Calculated properties

Crystal	Symmetry	System	Functional	Remark	Maximum power factor per unit relaxation time (PF/τ) at 300 K [×10¹⁰ W/(m K² s)]	Maximum power factor per unit relaxation time (PF/τ) at 600 K [×10¹⁰ W/(m K² s)]	Maximum power factor per unit relaxation time (PF/τ) at 900 K [×10¹⁰ W/(m K² s)]
BaAg2SiTe3S	Cm	p-type transport	HSE06 + spin-orbit coupling	-	4.6	14	23
dicesium trisulfide	Cmc21	p-type transport	r2SCAN + spin-orbit coupling	The undoped crystal's own electrons and holes change the coefficient by 10 μV/K or more up to 10¹⁸ per cm³ at 900 K, and the second set's often at heavier doping and lower temperature too. Those values hang on the gap, and on giving electrons and holes the same relaxation time. r2SCAN usually makes a gap too narrow. HSE06 gives these bands a gap of 2.41 eV; The holes are so heavy that they may hop rather than move in bands, which the calculation assumes	5.8	5.4	4.3